Calculated properties

formula	system	theory	remark	binding energy Eb of the oxygen 1s level with respect to the vacuum level of the surface without adsorbates (calibrated to one measured line) [eV]	O 1s chemical shift referenced to the substrate's own O 1s line [eV]	O 1s XPS shift due to initial-state effects, measured from the substrate's own peak [eV]	ΔBE_final(O 1s) vs. substrate peak [eV]
clean (001)-oriented monoclinic HfO2 surface	surface O atom (bonded to 2 Hf, and to Si of the adsorbate; 0.3 Å above the adsorbate-free surface's top heavy atom) beside reacted SiCl4 (split into Cl3Si (on Hf and O) and Cl (on Hf)), 0.95 nm⁻² coverage	r2SCAN ΔSCF on r2SCAN+rVV10 geometries	its lab check passed, but had no case like this; the surface is metastable, as it has a lower form; includes a rearrangement of the slab; other products may be lower	537.35	1.31	0.64	0.67